Q: What does DFT-r2SCAN give for ZnCo4Fe in C2/m?
A: The computed E_g is 0.00 eV.

Q: What does PBEsol+DMFT give for HfV3S5Te3 in P3m1?
A: The largest lasting magnetic moment of any d shell in the paramagnetic regime is 0.667 Bohr magnetons, the highest instantaneous on-site magnetic moment of the d electrons is 1.940 Bohr magnetons and the m*/m_band is 1.561.